Calculated properties

With HISS, we obtain for an interstitial H atom (H(i)) in periclase (magnesium oxide) (N↑ − N↓ equivalent to 0 μB at q = +1 and 1 μB at q = 0) (remark: one charge is never the lowest (negative U); such values missed their lab check) a vertical photoionization energy (electron release from charge 0) of 5.93 eV and a vertical emission energy if radiative (hole capture at charge 0) of 1.88 eV.